Simulation summary

- actinium niobium oxide Ac3NbO7 (space group Cmm2, no. 35), (021)-oriented surface: r2SCAN γ_surf 0.77 J m⁻²
- barium tantalum oxide BaTa2O6 (space group Fm-3m, no. 225): r2SCAN (remark: without LO-TO splitting) highest-frequency Γ mode without LO–TO splitting 928 cm-1
- As2TeS2 (space group Pnn2, no. 34): at 0 K, r2SCAN+rVV10 max. clamped EO coefficient rij 12.28 pm/V, maximum clamped electro-optic figure of merit n³r 380.1 pm/V, best-direction ratio of clamped n³r to the dielectric constant along the field 27.10 pm/V
- Ti2H3Se (space group P-3m1, no. 164): r2SCAN mean atomic volume 10.9 Å³ per atom
- OsV2S6 (space group P63/mcm), temperature: 300: r2SCAN+rVV10 r2SCAN-BTE phonon thermal conductivity at 300 K, maximised over all directions 50.84 W/mK, average LTC at 300 K excluding isotope scattering, from r2SCAN Boltzmann transport calculations 35.31 W/mK, 4-phonon to total scattering rate ratio for heat-carrying modes (phonon BTE, r2SCAN, 300 K) 2.0 %, thermal-conductivity-weighted median phonon mean free path at 300 K from r2SCAN BTE calculations 176.4 nm, κL along a at 300 K (BTE, r2SCAN) 50.84 W/mK, κph(300 K) parallel to b from the Peierls–Boltzmann equation at the r²SCAN level 50.84 W/mK
- AgCuZnSiTe4 (space group I-4, no. 82), temperature: 300: r2SCAN+rVV10 r2SCAN-BTE phonon thermal conductivity at 300 K, maximised over all directions 3.37 W/mK, average LTC at 300 K excluding isotope scattering, from r2SCAN Boltzmann transport calculations 3.33 W/mK, 4-phonon to total scattering rate ratio for heat-carrying modes (phonon BTE, r2SCAN, 300 K) 19.6 %, thermal-conductivity-weighted median phonon mean free path at 300 K from r2SCAN BTE calculations 94.2 nm, κL along a at 300 K (BTE, r2SCAN) 3.37 W/mK, κph(300 K) parallel to b from the Peierls–Boltzmann equation at the r²SCAN level 3.37 W/mK
- HfSi2As2S2 (space group P-3m1, no. 164), temperature: 300: r2SCAN+D4 phonon thermal conductivity along the c axis at 300 K from r2SCAN Boltzmann transport calculations 0.99 W/mK
- Na4Tl4Al6Si6O24BrF (space group P2): r2SCAN G-modulus 29 GPa, Young modulus 74 GPa
- columbite-type CdV2O6: r2SCAN+U bulk modulus K 135 GPa
- Be2PN3 (space group Cmc21): r2SCAN+rVV10 net magnetic moment μ 0.00 μB/atom
- Rb3Ca2VMo2O12 (space group C2/c, no. 15): DD-RSH-CAM with spin-orbit coupling calculated DD-RSH-CAM minimum direct gap minus fundamental gap 0.04 eV
- strontium copper oxide SrCu2O4 (space group Fmmm, no. 69), temperature: 300: r2SCAN+U largest principal value of the r2SCAN+U BTE lattice thermal conductivity tensor at 300 K 30.73 W/mK, r2SCAN+U BTE mean phonon thermal conductivity at 300 K neglecting phonon-isotope scattering 14.00 W/mK, r2SCAN+U BTE 4ph share of heat-carrying phonon scattering at T = 300 K 9.0 %, MFP above which phonons contribute half of κL at 300 K from the Boltzmann transport equation with r²SCAN+U 20.5 nm, κL along a at 300 K (BTE, r2SCAN+U) 4.83 W/mK, r2SCAN+U phonon thermal conductivity in the b direction at 300 K from the Boltzmann transport equation 5.90 W/mK
- Ta-Mo compound TaMo2 (space group Cmcm, no. 63): r2SCAN G-modulus 113 GPa, Young modulus 294 GPa
- holmium nickel silicide HoNi2Si2 (space group I4/mmm, no. 139): r2SCAN (remark: 4f moments left out) net magnetic moment μ 0.00 μB/atom
- (10-10) Sn6SiO8 surface (space group P63mc, no. 186): r2SCAN VBM depth below vacuum 5.21 eV
- CuSeO3 (space group Pnma, no. 62), temperature: 300: HSE06 fraction of the scattering of heat-carrying phonons arising from four-phonon (4ph) processes in an HSE06 Boltzmann transport calculation at 300 K 33.2 %, Λ at κ_cum/κL = 0.5 (HSE06 phonon BTE, 300 K) 24.4 nm
- strontium rhodium vanadium oxide Sr2RhVO6 (space group I4/m, no. 87): r2SCAN+U net magnetic moment μ 0.00 μB/atom
- TaBO4 (space group I41/amd): r2SCAN mean linear thermal expansion coefficient at 300 K within the full quasi-harmonic approximation (r2SCAN) 3.1 10⁻⁶/K, proportion of the positive part of the thermal expansion coefficient α at 300 K cancelled by phonons with Grüneisen parameter γ < 0, from the r2SCAN functional 2 %, r2SCAN-calculated κph/CLTE at T = 300 K 15.04 MW/m
- Cs4AgDyTe4 (space group Pban), temperature: 300: Boltzmann equation in PET-OMat, on a structure that the potential relaxed and DFT didn't directionally averaged lattice contribution to the thermal conductivity at 300 K (MLFF + BTE) 0.34 W/mK, MLIP-BTE lattice thermal conductivity κL in the best-conducting direction at 300 K 0.50 W/mK, lattice thermal conductivity along the least conductive direction at 300 K (BTE, machine-learned potential) 0.22 W/mK, κL,max/κL,min at 300 K (MLIP, BTE) 2.22, average isotopically pure lattice thermal conductivity at 300 K (BTE, machine-learning potential) 0.34 W/mK, average phonon linewidth-to-frequency ratio at 300 K from the Boltzmann transport equation with a machine-learned interatomic potential 7.10 %
- kyanite (Al2SiO5), (001)-oriented surface: r2SCAN γ_surf 1.22 J m⁻²
- ordered Mg0.25Cd0.75SiP2 (space group P1, no. 1): HSEsol (remark: without LO-TO splitting) highest-frequency Γ mode without LO–TO splitting 511 cm-1
- Mg3VO2N2 (space group R-3m): r2SCAN G-modulus 151 GPa, Young modulus 361 GPa
- hafnium tantalum nitride HfTaN (space group P3m1, no. 156): r2SCAN, intrinsic part, bands filled at 300 K intrinsic spin Hall conductivity calculated with r²SCAN -500 ħ/e S/cm, r²SCAN intrinsic SHC for a spin current polarized along its flow direction 86 ħ/e S/cm
- CdAu2SiS4 (space group I-42d): r2SCANh, of the electrons alone, at long wavelengths optical birefringence 0.004, refractive index (RI) 2.100